{"formula": "Nb2CS2/1L PdSe2 junction", "xc": "r2SCAN+rVV10", "work of adhesion W_adh for rigid separation [J m⁻²]": 0.317, "monolayer–substrate separation [angstrom]": 2.988, "contact work function [eV]": 5.939, "vacuum level shift on adding the 2D layer [eV]": -0.450}